First-principles data

formula & case & functional & remark & C_Q(¹⁷O) [MHz] & asymmetry parameter of the nuclear quadrupole interaction \\
\hline
a-InGaZnO4 (cooling rate 270 K/ps) & O atom (bonded to 3 Ga and 1 Zn; 3.14 Å from the defect) at an O vacancy holding one H (charge +1; as H on metal; the missing O was bonded to 1 In and 3 Zn; nearest metals Zn at 1.9 Å, Zn at 1.9 Å, Zn at 2.3 Å, In at 2.4 Å and Ga at 3.6 Å) & r²SCAN & such values missed their lab check; a learned potential made the glass & -2.98 & 0.36 \\